DFT results

compound, space group, measured, method, result
Sr2LaFe2O7, I4/mmm, -, r²SCAN, mean local plus induced spin moment per Fe atom 4.33 μB
Nb3W2Mo, Cmmm, -, r²SCAN, first-neighbor distance r(Nb–Mo) 2.78 Å; first-neighbor distance r(Nb–W) 2.79 Å
YMg2Co, Cmcm, -, r²SCAN, first-neighbor distance r(Mg–Co) 2.70 Å; first-neighbor distance r(Y–Co) 2.85 Å
Ti5In2Al, I4/mmm, -, r²SCAN, elastic constant C11 141 GPa; elastic constant C12 112 GPa; elastic constant C13 67.4 GPa; elastic constant C33 169 GPa; elastic constant C44 84.9 GPa; elastic constant C66 88.4 GPa
Pt2GaSn, P2_1/m, -, r²SCAN, "ħω_p (intraband, unscreened) 6.65 eV; minimum Drude plasma frequency over polarization directions 5.43 eV; energy of the lowest plasmon mode 14.54 eV; Q_LSP (−ε′/ε″) at 633 nm 0.49; solar absorptance αs (opaque) 36 %; T_vis of a 10 nm film 36 %"
NbNi4Al, C2/m, -, r²SCAN, ħω_p 3.83 eV; Fermi-surface rms average of vF 2.94 ×10⁵ m/s; figure of merit ρ0λ 10.7 ×10⁻¹⁶ Ω m²; plasma frequency along the direction where it is lowest 2.83 eV; ħω_p (max) 4.56 eV; resistivity × MFP along the best axis 7.67 ×10⁻¹⁶ Ω m²
Ca2MnTaO6, P-1, "CaMn0.5Ta0.5O3 (alloy, orthorhombic perovskite, Pnma): density 5.811 g/cm³ (X-ray density)", r²SCAN+U, shear elastic modulus 81.4 GPa; Young's modulus E 210 GPa; lateral contraction ratio ν 0.29; ρ_calc 5.80 g/cm³; bulk modulus B 162 GPa; universal anisotropy factor AU 0.25
Na3In3SnO8, R-3m, -, r²SCAN shifted to the HSE06 gap, refractive index perpendicular to the c axis at 589 nm 1.89; refractive index nc at 589 nm 1.79
C10H4Cl8N2Zn, P4_2nm, -, HSE, calculated Eg 4.39 eV
Mn2AuSe4, C2/m, -, r²SCAN, calculated Eg 0.00 eV
LiErGe, P-62m, -, r²SCAN, density of states at the Fermi energy 0.043 per eV per atom
MnAs2Se4, C2/m, -, r²SCAN+rVV10, occupied Se 4p band centre relative to the VBM -3.11 eV
V3PdC, C2/m, -, r²SCAN, density of states at the Fermi energy 0.76 per eV per atom
LaFeIrO6, P312, -, r²SCAN+U, Ir 5d orbital occupancy per atom 6.0; occupied Ir 5d band centre relative to the VBM -4.84 eV; O 2p orbital occupancy per atom 4.9; occupied O 2p band centre relative to the VBM -2.91 eV
CmPo2O5Br, I4/mmm, -, r²SCAN, first-neighbor distance r(Po–O) 2.00 Å; nearest-neighbour distance d(Cm–O) 2.61 Å; first-neighbor distance r(Po–Br) 3.46 Å
RbPu(SO4)2, P2/c, -, HSE, calculated Eg 3.67 eV